Computed values

Crystal & Space group & Case & Method & Remark & me* [m₀] \\
\hline
Sn2Si2SO7 & #8 & - & DFT (LDA) & - & 0.29 \\
r-boron nitride & - & 2D slab, 2L & TPSS & - & 0.50 \\
ScAl2In3N6 & #8 & - & DFT-PBE & - & 0.18 \\
AlGaHfMoO8 & #8 & - & SCAN & - & 2.01 \\
WMoSe3Te & #31 & 2D slab, 2L & PBE+D3(BJ) & doubtful & 0.56 \\
ScInAl2O6 & R3 & - & DFT-PBEsol & - & 0.40 \\
WMoS2Se2 & #8 & 2D slab, 1 monolayer & r2SCAN+rVV10 & - & 0.43 \\
Pb2SnS2Se & P3m1 & - & DFT-r2SCAN & doubtful & 0.14 \\
Li3Ga2AlO6 & #12 & - & PBE+D3(BJ) & - & 0.45 \\
ZrTe2O8 & #164 & - & PBE+D3(BJ) & - & 0.59 \\
Ba3Zr2SnO9 & #164 & - & DFT-PBEsol & - & 0.76 \\
plumbous oxide & #31 & 2D slab, 3L & DFT (LDA) & doubtful: the k-points may have missed a band edge, or a crossing of bands & 0.26 \\
dibismuth tritelluride & #166 & 2D slab, 3L & PBE+D3(BJ) & - & 0.08 \\
MgPb3I8 & P2/m & - & PBE+D3(BJ) & - & 0.39 \\
In3AlGa2Zn3O12 & #8 & - & DFT-PBEsol & - & 0.21 \\
Ga2SeS & #156 & 2D slab, 1 monolayer & PBE+D3(BJ) & - & 0.20 \\
Pb4Zr2TiSnO12 & #107 & - & mBJ & - & 0.67 \\
ZnSiN2 & R3m & - & DFT-PBE & - & 0.20 \\
BiSb3PO4Cl & #8 & - & DFT-PBE & - & 0.32 \\
Bi2InSbTe6 & #6 & - & RPBE+D3 & doubtful: the gap is so narrow that the bands may be inverted & 0.20 \\
Al4SbAs2P & #111 & - & PBE+SOC & - & 0.19 \\
In3Se2S & #8 & - & optB88-vdW & - & 0.08 \\
Zn4Te2SeS & #111 & - & DFT-PBEsol & - & 0.10 \\
Cd3Mg2ZnTe6 & #157 & - & DFT-PBEsol & - & 0.10 \\
CoBr2Cl & Cmcm & - & rev-vdW-DF2 & - & 1.08 \\
2H-molybdenum(IV) telluride & - & 2D slab, 3L & DFT-PBEsol & - & 0.53 \\
zabuyelite (dilithium carbonate) & - & - & DFT-PBE & - & 1.86 \\
Hg2InGa3Se8 & #5 & - & DFT-r2SCAN & - & 0.14 \\
Ba3SrTaNbO9 & #156 & - & DFT-r2SCAN & - & 0.94 \\
CdZnAl2Ga2O8 & #44 & - & DFT-PBEsol & - & 0.27 \\
ZrSiC2 & #186 & - & DFT-PBEsol & - & 0.45 \\
HfGeSi2O8 & #4 & - & DFT-PBE & - & 0.70 \\